DFT results

* AgF6RbTi (P312): SevenNet-l3i5+D3(BJ) (machine-learned potential) (remark: without LO-TO splitting) highest Γ-point phonon frequency 558 cm-1